{"compound": "NO", "space_group": "P21/m", "method": "r2SCAN+D4", "atomic volume [Å^3/atom]": 15}